First-principles data

Formula  Space group  Case  Method  Remark  Electron affinity [eV]
zircon-type BNbO4 (110) surface  -  8.8 Å thick film  DFT-PBE  -  5.27
InGa3Se4  #8  2D form, 2 ML  MS2  doubtful  4.08
orthorhombic Bi2Se3 (100) surface  -  17.5 Å thick film  HSE06@PBE  -  4.23
cubic Ag2O (111) surface  -  10.9 Å thick film  BLYP  -  4.31
LaCoSi (100) surface  #129  4.0 Å thick film  optB86b-vdW  -  3.09
SiO2  -  (110)-cut slab, approx. thickness 12 Å, S instead of the outermost O  PBEsol+D3(BJ)  -  3.97
Zn3GeO4  R3m  (11-20) surface, 5.1 Å film  PBEsol+D3(BJ)  -  4.21
InTe  #160  2D form, 2 ML  RPBE+D3  -  4.03